Crystal, Space group, Case, Functional, Remark, Result
La₆InAgZn₄, I4/mmm, -1.2% axial strain in the [001] direction, HSE12, -, electronic DOS in a window of about ±0.4 eV centered on the Fermi energy 0.747 states/eV per atom
Ta₃Nb₂Bi, Cmmm, -, DFT (r2SCAN), -, electronic DOS in a window of about ±0.4 eV centered on the Fermi energy 0.668 states/eV per atom; highest zone-center phonon frequency of the computed cell 224.2 cm^-1; Nb₅Bi–Ta₅Bi mixing energy (Cmmm endmembers as reference) 13.28 meV/atom
Ti₃Ta₆Mo₂W, Immm, -, SOGGA, -, electronic DOS in a window of about ±0.4 eV centered on the Fermi energy 1.168 states/eV per atom
VS2, P42/mnm, -, hybrid DFT (HSE06), -, electronic DOS in a window of about ±0.4 eV centered on the Fermi energy 0.534 states/eV per atom
CaZr₂Ir₂, Fmmm, -, HSE12s, -, electronic DOS in a window of about ±0.4 eV centered on the Fermi energy 0.561 states/eV per atom
Pb₆Se₅, C2/m, -, DFT (LDA), -, electronic DOS in a window of about ±0.4 eV centered on the Fermi energy 0.239 states/eV per atom
SnMo3Se2Te6, P3m1, -, DFT (LDA), doubtful, electronic DOS in a window of about ±0.4 eV centered on the Fermi energy 0.238 states/eV per atom
VW, Cmmm, -, DFT (LDA), -, electronic DOS in a window of about ±0.4 eV centered on the Fermi energy 0.936 states/eV per atom
Hf₂TiSe₆, C2/m, -, rVV10, -, electronic DOS in a window of about ±0.4 eV centered on the Fermi energy 0.249 states/eV per atom; highest zone-center phonon frequency of the computed cell 242.9 cm^-1
FeB-type hafnium monosilicide, -, -, AM05, -, electronic DOS in a window of about ±0.4 eV centered on the Fermi energy 0.275 states/eV per atom
Ba₂Y₂LiAg₃, I4mm, -, DFT (r2SCAN), -, electronic DOS in a window of about ±0.4 eV centered on the Fermi energy 0.839 states/eV per atom; highest zone-center phonon frequency of the computed cell 295.0 cm^-1; BaYAg₂–BaYLi₂ mixing energy (P4/mmm endmembers as reference) -10.10 meV/atom
TiNbZr₄Zn₆, I4/mmm, -, OFR2, -, electronic DOS in a window of about ±0.4 eV centered on the Fermi energy 0.654 states/eV per atom
Hf₂Zr₃NbN₆, P-6m2, -, hybrid DFT (HSE06), -, electronic DOS in a window of about ±0.4 eV centered on the Fermi energy 0.234 states/eV per atom
Ta5NbN6, I4/mmm, -, r2SCAN+SOC, -, electronic DOS in a window of about ±0.4 eV centered on the Fermi energy 0.618 states/eV per atom
NbVN₂, P-6, -, rev-vdW-DF2, -, electronic DOS in a window of about ±0.4 eV centered on the Fermi energy 0.202 states/eV per atom
GaBiS₂, P2/c, -, BEEF-vdW, -, electronic DOS in a window of about ±0.4 eV centered on the Fermi energy 0.130 states/eV per atom